DFT results

Formula, Symmetry, System, Theory, Average distance from the Ti site to its 4 nearest neighbors [Å]
GeTiO4, #216, in the unit cell of GeSiO4, DFT-PBEsol, 1.692
GeTi3O8, C2, -, DFT-PBE, 1.815
SnGeTi4O12, #5, -, DFT-PBEsol, 1.806
MgTiO3, C2/c, -, DFT-PBE, 1.831
TiSiN2O, #8, -, DFT-PBEsol, 1.926
Y2TiSiO7, #8, -, DFT-r2SCAN, 1.812
TiC3O8, #5, -, DFT-r2SCAN, 1.876
MgZnTi2O6 (magnesium zinc titanium oxide), #8, -, DFT-PBEsol, 1.825
TiGa2AlP4 (titanium gallium aluminum phosphide), #6, -, DFT-PBE, 2.419